Calculated properties

Compound  Space group  Case  Theory  Theoretical band gap [eV]
GaPt$_2$Zr$_2$Sb  I$\bar{4}$2d  at 4 GPa  HSE  1.5